Simulation summary

We ran DFT (PBEsol) on the band of the bend of OH bonded to Si (mixed with the Si-O stretch of OH bonded to Si; motion of the slab's own bonds; the 3rd highest in wavenumber of 3 such; one mode per cell) at the reacting site before the step B-O-H* + HfCl4 → B-O-HfCl3* + HCl (earlier: BCl3 binds at O-H and loses Cl as HCl, then H2O replaces the grafted group's Cl with OH, releasing HCl (twice)) on (101)-oriented alpha-cristobalite SiO2 with 4.9 Q3 Si-OH surface sites per nm² (simulation cell of 1.6 nm²) (remark: not checked against measurements; rough, from few k-points) and found that its IIR per cell (in-plane, x + y) is 180 km/mol.